Computed values

| Compound | Case | Functional | Remark | Result |
|---|---|---|---|---|
| product complex of the gas-phase ligand exchange Nb(N(CH3)2)5 + BH3 → NbH(N(CH3)2)4 + BH2N(CH3)2 | total electron spin 0 | ωB97X-D3(BJ) | - | Nb-N distance (bond that the reaction breaks) 2.33 Å; Nb-N Mayer bond order (bond that the reaction breaks) 0.39; B-H distance (bond that the reaction breaks) 2.49 Å; B-H Mayer bond order (bond that the reaction breaks) 0.00; Nb-H distance (bond that the reaction forms) 1.71 Å; Nb-H Mayer bond order (bond that the reaction forms) 0.87 |
| gas-phase protolysis Ru(C2H5)Cp(CO)2 + PH3 → Ru(PH2)Cp(CO)2 + C2H6 | - | transition-state theory with Eckart tunneling on ωB97M-V//ωB97X-D3(BJ) | this method missed its lab check on rates; part of the path wasn't followed, so the barrier may be higher | log10 of the reaction probability per collision (100 °C, high-pressure limit) -32.0; log10 of the reaction probability per collision (200 °C, high-pressure limit) -26.2; log10 of the reaction probability per collision (300 °C, high-pressure limit) -22.3; log10 of the reaction probability per collision (400 °C, high-pressure limit) -19.6 |